Simulation summary

1. MgPtZn2 (space group Fm-3m): r2SCAN meta-GGA ΔHf -0.49 eV per atom
2. VPt14Zn (space group P4/mmm): r2SCAN meta-GGA ΔHf -0.24 eV per atom
3. Ag2AsScSe4 (space group Imma): r2SCAN meta-GGA ΔHf -0.66 eV per atom
4. K3SrF7 (potassium strontium fluoride) (space group Cm): r2SCAN meta-GGA ΔHf -2.72 eV per atom
5. NaMg2(SeO3)2(OH) (space group Pnma): r2SCAN meta-GGA ΔHf -1.78 eV per atom
6. Ca-Ni-Sn compound Ca3Ni2Sn3 (space group Cmcm): r2SCAN meta-GGA ΔHf -0.56 eV per atom
7. Na3Co3MnO8 (space group R-3m): r²SCAN+U ΔHf -1.63 eV per atom
8. Ca-Zn-In compound Ca4ZnIn2 (space group R-3m): r2SCAN meta-GGA ΔHf -0.37 eV per atom